Simulation summary

2H-AlP | DFT-HSE06 | theoretical smallest direct gap: 3.301 eV; vs observed: AlP (F-43m): smallest direct gap 3.62 eV
Ba2LaTaO6 (space group R-3, No. 148) | GW (G₀W₀@PBE) | theoretical smallest direct gap: 5.231 eV
Ga3Al3As5Sb (space group Cm, No. 8) | HSE06@PBE | theoretical smallest direct gap: 1.267 eV
CsCu3S2 (space group P-3m1, No. 164) | WC | theoretical smallest direct gap: 1.832 eV
PbTiBr6, atomically thin sheet, uniaxial strain of +3.2% parallel to the shortest primitive vector, no Poisson relaxation | DFT-HSE06 | theoretical smallest direct gap: 2.425 eV
cubic CaZrO3 (space group Pm-3m) | DFT-PBEsol | theoretical smallest direct gap: 3.578 eV
Na3V6N11 (space group P4bm, No. 100), P = 4 GPa | DFT-PBEsol | theoretical smallest direct gap: 1.190 eV
Mg2ScNbO6 (space group P4/mmm, No. 123) | DFT-HSE06 | theoretical smallest direct gap: 3.174 eV